formula & symmetry & system & functional & calculated electronic band gap [eV] & measured \\
\hline
Ag & Im-3m & at 7.5 GPa & r2SCAN-L & 0.0 & Ag (Fm-3m) at ambient pressure: band gap = 0 eV (a metal, no gap) \\
B2 Mo0.5W0.5 & No. 221 & - & HSE12s & 0.0 & - \\
cubic KTO & - & +2.25% [110]/[001] shear strain & DFT (LDA) & 2.1 & unstrained KTaO3 (perovskite, Pm-3m): band gap = 3.5 eV \\
Ta2W3Nb2 & R-3m & - & DFT-HSE06 & 0.0 & - \\